DFT results

compound, symmetry, case, method, remark, WF [eV]
ScVGe4, F222, "(110) surface, 4.4 Å film", PBE, -, 4.13
TiSiGe, #22, "(110) surface plane, 6.4 Å thick film", PBE, -, 4.58
niobium monophosphide, #109, "(110) surface plane, 3.5 Å thick film", HSE03, -, 4.31
NaCl-type gadolinium monoantimonide, -, "(001) surface plane, 12.2 Å thick film", LDA, -, 4.34
TaMoS4, Pm, "sheet, 2 layers", PBE+D3(BJ), -, 5.94
ZrSnS2Se2, P2/m, "sheet, 2 layers", r2SCAN+rVV10+SOC, -, 6.39
ZrNiSi2 (zirconium nickel silicide), #31, "(100) surface plane, 5.8 Å thick film", PBE, -, 3.93
Hf2RuNi intermetallic, #123, "(110) surface plane, 9.1 Å thick film", PBE, -, 4.14
WMo intermetallic, #65, "(100) surface plane, 9.5 Å thick film", vdW-DF-cx, -, 3.47
PdNiSi2, P21/m, "(010) surface, 6.8 Å film", PBE, -, 4.61
TiPtSi (titanium platinum silicide), #62, "(010) surface plane, 7.6 Å thick film", r2SCAN+SOC, -, 4.71
Sc4S3Se3, -, "lead on the scandium site (next to 4 S and 2 Se) in a sheet, substitution level 1/8", RPBE, doubtful, 5.81
BaMgSi (barium magnesium silicide), #129, "(100) surface plane, 9.2 Å thick film", rev-vdW-DF2, -, 2.76
ScAu2, I4/mmm, "(100) surface, 3.5 Å film", PBEsol, -, 4.40
AuPt, -, "(110) film, about 8 Å thick, with Al for the outermost Au", LDA, -, 5.03
CoIr2 intermetallic, #164, "(0001) surface plane, 6.4 Å thick film", PW91, -, 5.35